Compound & Symmetry & Functional & Result \\
\hline
TaLi₂NaO₄ & #121 & DFT-r2SCAN & mean Bader basin volume (Na) 8.4 Å³; mean Bader basin volume (Li) 3.1 Å³; mean Bader basin volume (Ta) 11.2 Å³; mean Bader basin volume (O) 17.3 Å³ \\
In₂BaSb & #99 & r²SCAN+rVV10 & mean Bader basin volume (Ba) 29.2 Å³; mean Bader basin volume (In) 31.2 Å³; mean Bader basin volume (Sb) 41.0 Å³ \\
CrBi₂Tl₃Te₆ & #12 & r²SCAN+rVV10 & mean Bader basin volume (Tl) 31.8 Å³; mean Bader basin volume (Bi) 26.8 Å³; mean Bader basin volume (Cr) 13.0 Å³; mean Bader basin volume (Te) 38.2 Å³ \\
SnMgRb₂ & #63 & DFT-r2SCAN & mean Bader basin volume (Rb) 35.3 Å³; mean Bader basin volume (Mg) 21.0 Å³; mean Bader basin volume (Sn) 81.7 Å³ \\
Pd₂AsSe & #14 & DFT-r2SCAN & mean Bader basin volume (Pd) 16.8 Å³; mean Bader basin volume (As) 17.2 Å³; mean Bader basin volume (Se) 21.9 Å³ \\
Ruddlesden-Popper Co₃Nd₄O₁₀ & #14 & r²SCAN+U & mean Bader basin volume (Nd) 16.1 Å³; mean Bader basin volume (Co) 7.6 Å³; mean Bader basin volume (O) 12.0 Å³ \\
Pd₅SbSe & #123 & DFT-r2SCAN & mean Bader basin volume (Pd) 16.7 Å³; mean Bader basin volume (Sb) 17.7 Å³; mean Bader basin volume (Se) 16.8 Å³ \\
Y3Mn2Ru4 & P-1 & DFT-r2SCAN & mean Bader basin volume (Y) 14.9 Å³; mean Bader basin volume (Mn) 15.2 Å³; mean Bader basin volume (Ru) 21.5 Å³ \\
Zn₅Na & #191 & DFT-r2SCAN & mean Bader basin volume (Na) 9.0 Å³; mean Bader basin volume (Zn) 18.1 Å³ \\
Ce2Zn5Pb & Cmcm & DFT-r2SCAN & mean Bader basin volume (Ce) 22.7 Å³; mean Bader basin volume (Zn) 18.3 Å³; mean Bader basin volume (Pb) 33.6 Å³ \\
BaSrPd2 & Pmc21 & DFT-r2SCAN & mean Bader basin volume (Ba) 28.8 Å³; mean Bader basin volume (Sr) 21.5 Å³; mean Bader basin volume (Pd) 32.6 Å³ \\
Mg30ZnVO32 & P4/mmm & r²SCAN+U & mean Bader basin volume (Mg) 4.5 Å³; mean Bader basin volume (Zn) 8.5 Å³; mean Bader basin volume (V) 9.4 Å³; mean Bader basin volume (O) 13.9 Å³ \\
PuBr₄ & #12 & r²SCAN+rVV10 & mean Bader basin volume (Pu) 19.1 Å³; mean Bader basin volume (Br) 36.3 Å³ \\
Ag₅SbO₅ & #12 & DFT-r2SCAN & mean Bader basin volume (Ag) 18.0 Å³; mean Bader basin volume (Sb) 9.0 Å³; mean Bader basin volume (O) 11.7 Å³ \\
Zn₆RuMg₅ & #65 & DFT-r2SCAN & mean Bader basin volume (Mg) 6.1 Å³; mean Bader basin volume (Ru) 21.6 Å³; mean Bader basin volume (Zn) 23.6 Å³ \\
Al₂Eu₃As₄ & #15 & r²SCAN+rVV10 & mean Bader basin volume (Eu) 21.5 Å³; mean Bader basin volume (Al) 7.6 Å³; mean Bader basin volume (As) 37.0 Å³ \\